Relaxed structures from a DFT study of the aqueous oxidation of the Al-P bond of Al(OH)2(H2O)-PH2 (a cluster model of AlP) by Br2; 3 further explicit waters, multistep oxidation

They can include metastable forms and fragments. Learned potentials proposed many of the starting structures.

The reactants' complex (1 Al, 2 Br, 12 H, 6 O and 1 P atoms, singlet), relaxed in B3LYP-D4 in a continuum of water:
22
pbc="F F F"
O -0.425 -2.094 -1.88
Al -0.115 -1.432 -0.291
O -1.606 -0.752 0.369
O 1.047 -0.059 -0.74
P 1.055 -2.675 1.347
Br -1.696 2.882 3.134
Br 0.321 1.931 2.343
O -2.404 1.558 -0.745
O -0.008 1.99 -1.89
O 2.486 0.798 1.333
H -1.11 -2.772 -1.959
H -1.66 -0.648 1.329
H 1.662 0.271 -0.03
H 0.669 0.753 -1.234
H 1.941 -3.331 0.447
H 0.125 -3.752 1.391
H -3.139 1.366 -1.346
H -2.167 0.683 -0.328
H -0.061 1.897 -2.854
H -0.944 1.898 -1.559
H 3.236 1.41 1.254
H 2.795 0.077 1.908

An intermediate (1 Al, 2 Br, 12 H, 6 O and 1 P atoms, singlet), relaxed in B3LYP-D4 in a continuum of water:
22
pbc="F F F"
O -1.211 1.484 0.727
Al -1.071 0.322 -0.568
O -1.971 -0.991 0.5
O -2.186 0.064 -1.886
P 0.895 -1.413 -0.55
Br 0.391 -2.648 -2.515
Br 1.996 -0.317 1.838
O 0.179 1.388 -1.587
O 2.157 2.332 -0.19
O -1.002 -1.364 2.885
H -0.703 2.302 0.655
H -1.65 -1.165 1.445
H -1.992 0.487 -2.732
H 0.988 1.78 -1.118
H 2.219 -1.176 -0.939
H 0.999 -2.559 0.248
H 0.447 1.117 -2.48
H -2.233 -1.838 0.106
H 2.237 1.633 0.496
H 3.019 2.346 -0.636
H -1.413 -0.776 3.539
H -0.095 -1.009 2.758

An intermediate (1 Al, 2 Br, 12 H, 6 O and 1 P atoms, singlet), relaxed in B3LYP-D4 in a continuum of water:
22
pbc="F F F"
O -2.073 -0.79 1.874
Al -0.772 -0.628 0.727
O 0.493 -0.791 2.2
O 0.09 -1.783 -0.281
P 0.268 1.651 0.327
Br 3.64 -0.503 1.729
Br -1.077 3.164 1.442
O -1.901 -0.059 -0.736
O -0.759 0.235 -3.063
O 1.843 0.28 -0.929
H -2.98 -0.655 1.571
H 1.486 -0.724 2.079
H 0.714 -2.37 0.167
H -1.507 0.01 -1.665
H 0.241 2.292 -0.918
H 1.485 2.069 0.881
H -2.798 -0.425 -0.811
H 0.276 -0.385 3.056
H 0.162 0.472 -2.863
H -0.695 -0.588 -3.573
H 2.54 0.088 -0.258
H 1.323 -0.559 -0.956

The products' complex (1 Al, 2 Br, 12 H, 6 O and 1 P atoms, singlet), relaxed in B3LYP-D4 in a continuum of water:
22
pbc="F F F"
O 0.394 0.479 -1.313
Al 0.552 -0.638 0.297
O -0.945 0.186 1.062
O 0.865 -1.804 1.604
P -2.16 1.08 0.873
Br 0.442 3.498 -0.16
Br -2.283 -0.388 -2.879
O -0.537 -1.924 -0.706
O 2.154 -1.344 -0.607
O 1.635 0.814 1.066
H 0.429 1.46 -1.157
H 1.387 1.747 0.816
H 0.375 -1.65 2.421
H 2.6 0.75 0.982
H -3.349 0.37 1.094
H -2.268 1.629 -0.409
H -0.985 -2.583 -0.151
H -1.199 -1.605 -1.379
H 2.837 -1.749 -0.047
H -0.385 0.326 -1.913
H -2.169 2.148 1.778
H 2.61 -0.804 -1.273

An intermediate (1 Al, 2 Br, 12 H, 6 O and 1 P atoms, singlet), relaxed in B3LYP-D4 in a continuum of water:
22
pbc="F F F"
O -2.245 -1.035 1.655
Al -0.855 -0.78 0.636
O 0.29 -0.683 2.238
O 0.139 -1.939 -0.207
P -0.144 1.685 0.506
Br 3.257 -1.317 1.195
Br -1.713 2.849 1.708
O -1.826 -0.427 -0.989
O -0.131 0.165 -2.863
O 1.742 0.782 -0.91
H -3.112 -1.073 1.23
H 1.258 -0.874 2.093
H 1.023 -2.118 0.152
H -2.589 0.173 -0.989
H -0.207 2.454 -0.665
H 0.989 2.2 1.152
H -1.246 -0.208 -1.795
H 0.004 -1.2 3.012
H 0.647 0.312 -2.276
H 0.103 -0.599 -3.414
H 2.367 1.498 -1.106
H 2.25 0.136 -0.363
